DFT results

Task: estimate the r²SCAN+rVV10 on rev-vdW-DF2 geometries result for an ordered monolayer of the carboxylic acid C9H18O2 (R-COOH → RCOO* + ½ H2, R = octyl) on bare Mo(110) (3.58 molecules per nm², 1 per cell) (remark: not checked against measurements; a carboxylate has bent over, and binds through its carbon too).
Answer: reaction energy per molecule (from the uncoated surface and the gas, negative if favourable) -3.15 eV

Q: What does r²SCAN+rVV10 on rev-vdW-DF2 geometries give for an ordered monolayer of the thiol C6HF5S (R-SH → RS* + ½ H2, R = pentafluorophenyl) on bare Cu(111) (2.6 molecules per nm², 1 per cell) (remark: not checked against measurements; without the metal adatoms that real thiolates bind)?
A: The reaction energy per molecule (from the uncoated surface and the gas, negative if favourable) is -1.69 eV.

Task: estimate the rev-vdW-DF2 result for an ordered monolayer of the phosphonic acid C8H19O3P (R-PO(OH)2 → RPO3* + H2, R = octyl) on bare Co(0001) substrate (3.81 molecules per nm², 1 per cell) (remark: not checked against measurements).
Answer: reaction energy per molecule (from the uncoated surface and the gas, negative if favourable) -1.51 eV, reaction energy per area (from the uncoated surface and the gas, negative if favourable) -5.8 eV/nm² and work function of the uncoated surface 5.22 eV

Task: estimate the BEEF-vdW on rev-vdW-DF2 geometries result for an ordered monolayer of the amine C10H6F17N (R-NH2 → RNH2*, R = 1H,1H,2H,2H-perfluorodecyl) on clean monoclinic HfO₂(001) (3.79 molecules per nm², 1 per cell) (remark: not checked against measurements).
Answer: reaction energy per molecule (from the uncoated surface and the gas, negative if favourable) -1.99 eV